Simulation summary

With ωB97M-V//r²SCAN+rVV10 with a CCSD(T) cluster correction, we obtain for the ligand transfer O* + SOF2 → O-SOF* + F*, which hands F to a top Si atom (originally bonded to 4 O) on amorphous SiO2 with 1.4 free OH per nm² (1.45 nm² cell) (remark: not checked against measurements; one patch of a glass that a learned potential made; the site is in a strained three-membered ring; the surface is metastable, as it has a lower form) an activation barrier (from the adsorbed state) of 1.56 eV, a transition-state energy (relative to the separated reactants) of 1.08 eV, a reverse barrier of 3.03 eV and an overall barrier (largest rise from any state to a later one) of 1.56 eV.